Calculated properties

YAl3N4 (Cm), Au on Y's site, an ordered alloy
functional: HSE
zero-phonon energy for electron capture at a centre of charge 0: 2.16 eV
reorganisation energy λ for electron capture by a centre of charge 0: 0.64 eV
⟨ħω⟩ (e⁻ capture, initial q = 0): 62 meV
classical CC-diagram barrier to nonradiative electron trapping by a defect of charge 0: 0.90 eV
emission maximum assuming radiative electron capture by a center of charge 0: 1.52 eV
spectral width of the emission at room temperature (e⁻ capture, initial q = 0): 0.52 eV

freestanding (001)-oriented monoclinic ZrO$_{2}$ (P21/c) thin film with a thickness of 6 cation layers, dopants in the second cation layer: 2 La for Zr and 1 O vacancy in a bare 2×1 cell of 54 Å²
functional: one-shot HSE06 on r²SCAN+rVV10 orbitals and geometries
remark: the same calculation in r2SCAN+rVV10 missed its lab check; includes a lasting rearrangement of the host; the doped film is only metastable with the dopants in the middle
segregation energy relative to the film center (negative if favorable): -0.663 eV per La

GaInZnO$_{4}$ (R3m), substitutional Sb impurity at the Ga site, modeled as ordered, q = +2 defects at 1E20/cm³, no phonon scattering by electrons or holes
functional: HSE06 (partly with r²SCAN force constants) + T-matrix and Boltzmann transport
remark: the same calculation in r2SCAN missed its lab check on dopants that give free carriers; the defect's scattering is probably a little low; the real, disordered material conducts heat much less well
average inverse phonon lifetime due to defects at 1.5 THz: 1.1 ns⁻¹

fourth intermediate in the aqueous cleavage of the Si-N bond of Si(CH3)(NH2)2-NHSiH3 (a cluster model of SiCN) by H2F3⁻, 3 further explicit waters, etchant at 1 mol/L, associative path; at this point: adduct
functional: ωB97M-V/SMD//B3LYP-D4
Si-N Wiberg bond order (bond to the leaving group): 0.46
q$_{IAO}$(central Si): 1.73 e
intrinsic atomic orbital (IAO) charge of the departing nitrogen: -0.97 e

Si(110) with one Si-H bond per outermost atom, of which 4.8 per nm² are converted to Si-F, recoil ejection of SiF from the surface, single trajectory, recoil energy 9.502 eV, whole SiF group kicked along the outward surface normal, 3 Si–Si bonds to the surface, group's Si atom 1.29 Å below the topmost atom, 1.25 nm² cell, 0 K
functional: r²SCAN molecular dynamics
maximum slab-atom displacement d$_{max}$ as the SiF clears the surface: 0.49 Å

bilayer of ZrSSe (S-Zr-Se from the bottom) in AbC BcA stacking, site letters run upward through the stack, cations lowercase and anions uppercase
functional: rev-vdW-DF2
remark: not checked against measurements
electrostatic potential difference (vacuum above minus vacuum below): -113.6 mV
interlayer shear mode frequency in the rigid-layer approximation: 10.7 1/cm
rigid-layer LBM frequency: 33.9 1/cm

initially bare Pd(111), after adsorbing 22.9 O per nm², reaction H2O(g) → O(surface) + H2(g), 0.79 nm² cell
functional: rev-vdW-DF2//r²SCAN+rVV10
remark: r2SCAN+rVV10 missed its lab check; a rebuilt layer, which a real surface needn't reach; its electronic state is in doubt; r2SCAN+rVV10's magnetism here may be an artefact
avg. reaction energy, zero to current coverage: 1.64 eV

product complex for the gas-phase ligand-exchange reaction Hf(CH$_{3}$O)$_{4}$ + SiH$_{2}$Cl$_{2}$ → Hf(CH$_{3}$O)$_{3}$Cl + SiH$_{2}$ClOCH$_{3}$, 2S+1 = 1
functional: ωB97X-D3(BJ)
hafnium–oxygen distance for the bond that the reaction cleaves: 2.23 Å
Mayer bond order of the Hf–O bond broken in the reaction: 0.36
silicon–chlorine distance for the bond that the reaction cleaves: 4.57 Å
Mayer bond order of the Si–Cl bond broken in the reaction: 0.00
Hf–Cl separation for the bond created by the reaction: 2.39 Å
Hf-Cl Mayer bond order (bond formed by the reaction): 0.99

ZrHfO$_{4}$ (Pc), defect pair of an O vacancy and a substitutional W impurity at the Hf site, polar orthorhombic phase, Hf and Zr in alternate (001) planes, charge -1, spin 1/2, on the O site with 1 Hf and 2 Zr at a mean 2.11 Å, about C1 symmetry, nucleus: Zr with 7 O at 2.03 to 2.32 Å, 3.44 Å from the atom with the most spin
functional: DD-PBE0 on HSE06 geometries
remark: not checked against measurements; this charge is never the stable one; the ground state is unsure
C$_{Q}$(⁹¹Zr): -25.8 MHz

NH$_{2}$NH adsorbed on CH$_{2}$CHCHCH$_{2}$-precovered Mo(110) with 1.8 CH$_{2}$CHCHCH$_{2}$ per nm², 1.12 nm² surface supercell
functional: rev-vdW-DF2
remark: the layer has a lower arrangement that the search missed
nearest surface Mo distance from adsorbate N: 2.14 Å
N-H bond length of the adsorbed species: 1.03 Å
intra-adsorbate N–N bond length: 1.46 Å

clean Ge(100)-p(2×2) with buckled dimers, surface Ge atom (bonded to 3 Ge, and to S of the adsorbate; 0.6 Å below the adsorbate-free surface's top heavy atom) beside intact adsorbed BuSH, adsorption density 0.78 nm⁻²
functional: HSE06 ΔSCF on r²SCAN+rVV10 geometries
remark: its lab check passed, but had no case like this; a 3p hole stands in for the 3d one
E$_{B}$(Ge 3d5/2) (adsorbate-free surface E$_{vac}$ = 0, calibrated to one experimental line): 34.20 eV
Ge 3d5/2 CLS relative to the substrate component: 0.38 eV

reaction Ge(GeH$_{3}$)(OH)$_{2}$-GeH$_{3}$ + HF$_{2}$⁻ (Ge-Ge cleavage, aqueous, Ge cluster model), 2 extra explicit H2O, [etchant] = 1 M, direct route, no adduct
functional: r²SCAN-D4/SMD//B3LYP-D4
remark: this method missed its lab check; the change with temperature is unreliable; ωB97M-V's barriers for Ge and SiGe are far above those from measured etch rates
base-10 logarithm of the per-bond Eyring rate in s⁻¹ at 80 °C and an etchant concentration of 1 mol L⁻¹: -4.7

isolated slab with 6 metal-atom layers built from bulk ferroelectric Pca21 HfO$_{2}$ in the (001) orientation, polarization along the c axis, 1×2 cell, 2 added OH⁻ ions on the positive face and 2 added H⁺ ions on the negative face, 1 Al_Hf with 1 F_O in the 52 Å² cell, dopants in the middle layers
functional: r²SCAN+rVV10
remark: not checked against measurements; includes a rearrangement of a face
dopant solution energy per Al atom, referenced to α-Al2O3 and HF consumed and monoclinic HfO$_{2}$ and H$_{2}$O released: -0.352 eV per Al

gaseous SbHBr, name: bromohydridoantimony
functional: binary-encounter-Bethe (BEB) theory on Hartree-Fock orbitals with an ωB97M-V threshold
remark: this method missed its lab check
peak total electron-impact ionisation cross-section: 9.34 Å²

amorphous Ga$_{2}$O$_{3}$, O atom (bonded to 3 Ga; 3.89 Å from the defect) at an O vacancy (charge 0; the missing O was bonded to 3 Ga; nearest metals Ga at 1.4 Å, Ga at 1.8 Å, Ga at 2.2 Å, Ga at 2.8 Å and Ga at 3.0 Å)
functional: r²SCAN
remark: not checked against measurements; a learned potential made the glass; with the core hole its sign may differ
initial-state contribution to the O 1s binding energy shift from the average over O atoms in the defect-free film: -0.10 eV
defect-induced initial-state shift in the O 1s binding energy of the same atom: 0.04 eV

amorphous InGaZnO_x (In/Ga/Zn molar ratio 5/1/3), O atom (bonded to 1 In and 2 Zn; to 2 In and 2 Zn without the defect; 2.46 Å from the defect) at an O vacancy with one H 2.4 Å away (charge -1; as H on metal; the missing O was bonded to 2 In, 1 Ga and 1 Zn; the metals nearest to the vacant site are In at 1.5 Å, In at 1.8 Å, Zn at 2.6 Å, Ga at 2.9 Å and Zn at 3.7 Å)
functional: r²SCAN
remark: such values missed their lab check; a learned potential made the glass; it may ionize in a larger cell; metals trap two of the electrons, and in HSE06 such forms are almost never as stable as charge +1
¹⁷O quadrupole coupling C_Q (eQV_zz/h): 3.36 MHz
η (EFG): 0.42